Simulation summary

When Na2Sb2Te3Se in Pm is calculated with GGA-PBEsol, the average bond length from Te to its 6 closest atoms is 3.130 Å and the average bond length from Se to its 6 closest atoms is 2.988 Å.
When monoclinic TeSeO6 in C2 is calculated with PBE+D3(BJ), the average bond length from Te to its 6 closest atoms is 1.972 Å and the average bond length from Se to its 6 closest atoms is 1.844 Å.